First-principles data

At the TASK level, GaClF2 [#12] shows a calculated direct–fundamental bandgap difference (TASK) of 0.22 eV.

According to TASK, AgSO4 (silver(II) sulfate) [#2] has a calculated direct–fundamental bandgap difference (TASK) of 0.11 eV.